| Formula | Symmetry | Functional | Result |
|---|---|---|---|
| MgTiMo(PO₄)₃ | R3c, no. 161 | r2SCAN+U shifted to the HSE06 gap | calculated onset above band gap 0.05 eV; onset of direct absorption at 10 per μm 2.10 eV; efficiency of an ideal solar cell 0.5 μm thick by direct absorption 21.4 % |
| RbC4N5 | P21/c | r2SCAN | electron density of states mass 7.8 m_e; effective density of conduction states at 300 K 5.5e+20 per cm³; distance to the next conduction band 0.00 eV; hole mass 25 m_e; hole density of states mass 13 m_e; effective density of valence states at 300 K 1.2e+21 per cm³ |
| Sr₂SnTe₄ | Ama2, no. 40 | r2SCAN + SOC | valence spin splitting 0.00 meV; valence spin splitting coefficient α 0.15 eV Å; conduction spin splitting 0.00 meV |
| Na₅NiO₂(CO₃) | Pmm2, no. 25 | r2SCAN+U shifted to the HSE06 gap | refractive index at 589 nm (along a) 1.63; refractive index at 589 nm (along b) 1.72; refractive index at 589 nm (along c) 1.77 |